DFT results

Q: What does r²SCAN give for BaYNO [P4/mmm]?
A: The formation energy per atom is -2.0 eV atom⁻¹.

Task: estimate the HSE06+D3(BJ) result for Ti2PtS3Se3 [P3m1, #156].
Answer: formation energy per atom -1.1 eV atom⁻¹

Q: What does r²SCAN give for HfAuGa [P-6m2, #187] (remark: doubtful: the cell's symmetry or starting geometry may have kept it from a lower structure)?
A: The formation energy per atom is -0.6 eV atom⁻¹.

Task: estimate the MACE-MPA-0 (machine-learned potential) result for BaCa2LaNi [P4/mmm, #123].
Answer: formation energy per atom -0.1 eV atom⁻¹

Q: What does AM05 give for Ca2AgCuAs2 [P-6m2, #187]?
A: The formation energy per atom is -0.7 eV atom⁻¹.

Q: What does PET-OMat-S (machine-learned potential) give for TaMo5 [Cmmm]?
A: The formation energy per atom is -0.1 eV atom⁻¹.

Task: estimate the SevenNet-l3i5 (machine-learned potential) result for MnRu2Sb [Fm-3m].
Answer: formation energy per atom -0.2 eV atom⁻¹

Q: What does LAK give for o-MAX TiMo2AlC2?
A: The formation energy per atom is -0.5 eV atom⁻¹.

Task: estimate the PBEsol result for Ba4Pt4Zn3Cd [Imm2, #44].
Answer: formation energy per atom -0.6 eV atom⁻¹

Q: What does PBEsol give for Ca6NiPd2In3 [Cmmm, #65]?
A: The formation energy per atom is -0.4 eV atom⁻¹.

Q: What does LDA give for ZrMoSi4C6 [Pmm2, #25] (remark: doubtful: it includes the strain energy of another functional's geometry)?
A: The formation energy per atom is 0.0 eV atom⁻¹.

Q: What does LDA give for InAlTe3 [C2/m, #12] (remark: doubtful: it includes the strain energy of another functional's geometry)?
A: The formation energy per atom is -0.2 eV atom⁻¹.

Task: estimate the rVV10 result for Y2H2ClI3 [P3m1, #156].
Answer: formation energy per atom -1.6 eV atom⁻¹

Task: estimate the TM result for HfZrNi4 [F-43m, #216].
Answer: formation energy per atom -0.4 eV atom⁻¹

Q: What does HSE06 give for Pb2ZnSnTe4 [R3m, #160] (remark: doubtful: it includes the strain energy of another functional's geometry)?
A: The formation energy per atom is -0.3 eV atom⁻¹.

Q: What does r²SCAN give for BaLa2O4 [Cmcm, #63]?
A: The formation energy per atom is -3.4 eV atom⁻¹.

Task: estimate the vdW-DF-cx result for SrCuZnGa2 [I-4m2, #119].
Answer: formation energy per atom -0.4 eV atom⁻¹

Q: What does PET-OMat-S (machine-learned potential) give for Cs2Na3LiP2 [Pm, #6]?
A: The formation energy per atom is -0.3 eV atom⁻¹.

Q: What does MACE-MPA-0 (machine-learned potential) give for TaZr2TiN4 [Cmmm, #65]?
A: The formation energy per atom is -1.5 eV atom⁻¹.

Task: estimate the PBEsol result for Sn3ZnSSe3 [R3m, #160].
Answer: formation energy per atom -0.4 eV atom⁻¹

Q: What does PBEsol give for TiSi3C4 [Pmm2, #25]?
A: The formation energy per atom is -0.1 eV atom⁻¹.

Task: estimate the LDA result for Cs3K3TeS2Se3 [R3] (remark: doubtful: it includes the strain energy of another functional's geometry).
Answer: formation energy per atom -0.9 eV atom⁻¹

Task: estimate the MACE-MPA-0 (machine-learned potential) result for CdSnO2 [I-42d, #122].
Answer: formation energy per atom -1.1 eV atom⁻¹

Q: What does HSE06 give for Li2Cd2PAs [R3m, #160] (remark: doubtful: it includes the strain energy of another functional's geometry)?
A: The formation energy per atom is -0.6 eV atom⁻¹.